Computed values

Calculations on C₂H₆Mg (space group P2₁/c, No. 14) with AM05 yield a calculated minimum direct energy gap of 2.524 eV.
Calculations on C14H8N2Se3 (space group Pca21) (at 4 GPa) with HSE06+D3 yield a maximum first-shell N–neighbour separation r_max of 1.323 Å and a volume change of -17.95 %.
Calculations on CH₇F₅N₆O₂S (space group P1̄, No. 2) with r2SCAN+D3(BJ) yield a maximum first-shell O–neighbour separation r_max of 1.257 Å.
Calculations on Au9AgIn2 (space group I4/mmm) (I4/mmm order with 56% unlike pairs) with GGA-PBEsol yield an enthalpy of formation of -0.10 eV/atom.